Simulation summary

compound, symmetry, system, theory, remark, net magnetic moment μ [μ_B/atom]
CoLiCs2F6, R-3m, -, PBE+U, -, 0.4
(11-20) AgGdS2 surface, R3m, slab thickness = 8.8 Å, GGA-PBE, -, 1.8
Co2NiCu2, Immm, "(001) surface, 18.6 Å film", r²SCAN, -, 0.8
Cr2Ti3N5, C2/m, -, GGA-PBE, -, 0.5
(110) Ni3Pd2 surface, I4/mmm, slab thickness = 5.7 Å, GGA-PBE, -, 0.6
VSnS2Se2, Pm, "sheet, 1 layer", PBE+D3(BJ), -, 0.1
(11-20) Ni2Pd surface, P-3m1, slab thickness = 3.9 Å, GGA-PBEsol, -, 0.7
Co3FeMn2P3, Amm2, -, r²SCAN, -, 0.9
(001) B1 MnO surface, -, slab thickness = 10.8 Å, GGA-PBEsol, not the ground state, 2.3
V3Mn3Sn2, P-6m2, -, GGA-PBE, -, 0.4
(110) NiFe2Mn surface, Pmmm, slab thickness = 4.1 Å, GGA-PBEsol, -, 2.5
(110) half-Heusler MnNiSb surface, F-43m, slab thickness = 8.4 Å, GGA-PBE, -, 1.3
(11-20) NiFe surface, R-3m, slab thickness = 5.0 Å, GGA-PBE, -, 1.7
V2FeMnLi2O8, C2/m, -, LDA, -, 0.6
Heusler Co2MnSb, -, -, GGA-PBEsol, -, 1.5
NiPtCu2Fe4, Amm2, -, r²SCAN, -, 1.6
CoNi2O3, P-3m1, "(10-10) surface, 5.0 Å film", GGA-PBEsol, -, 0.5
CoAl, R-3m, -, GGA-PBEsol, -, 0.3
RuScCaSrO6, R3, -, PW91, -, 0.3
FeMnTe2, P-3m1, -, LDA, -, 1.3
(0001) Co3Ta surface, R-3m, slab thickness = 10.3 Å, GGA-PBEsol, -, 0.5
MnCo2Si, -, "(110) film, about 8 Å thick, with Fe for the outermost Co", GGA-PBEsol, -, 1.0
KRbCrF6, F-43m, -, revPBE, -, 0.2
Ni2Co, -, "(0001) slab, slab thickness ca. 12 Å, Miller indices {111} in the underlying cubic lattice, Ru substitution at the outermost Ni positions", optB88-vdW, -, 0.6
(001) B31 MnP surface, -, slab thickness = 5.9 Å, GGA-PBEsol, -, 1.0
(001) B20 MnSi surface, -, slab thickness = 8.9 Å, LDA, -, 0.7
(110) NiCo3 surface, P4/mmm, slab thickness = 3.4 Å, vdW-DF-cx, -, 1.5
TiV2HfO8, Pm, -, GGA-PBE, -, 0.2
Al2NiCo, P4/mmm, -, LDA, -, 0.0
Al, -, "(0001) slab, approximately 12 Å thick, with Co on the outermost Al sites", GGA-PBEsol, -, 0.4
CoAl2, -, "(001) film, about 8 Å thick, with Ru for the outermost Al", GGA-PBE, -, 1.0
(001) FeMo2 surface, Fmmm, slab thickness = 12.9 Å, PW91, -, 0.8